DFT results

a-Al2O3/a-InGaZn4O7 interface with a nearby oxygen vacancy, 5.0 Å into the amorphous InGaZn4O7 from interface 1, at a site bonded to 1 Ga + 3 Zn by r²SCAN (remark: one site in one model; a metastable level in HSE06; the glass itself may hold the carrier; includes a wider rearrangement of the stack; the same calculation in HSE06 missed its lab check) → transition level above valence band of amorphous InGaZn4O7 (+1/0) 0.35 eV